Computed values

Compound	Space group	Theory	Result
Ca2Zn3Al	Cm	PET-OMAD-S (machine-learned potential)	B0 49 GPa
NbTaSi	I4/mmm, #139	r²SCAN	electronic density of states near the Fermi level (within about 0.4 eV) 0.494 states/eV per atom; max. Γ phonon freq. (computed cell) 391.2 1/cm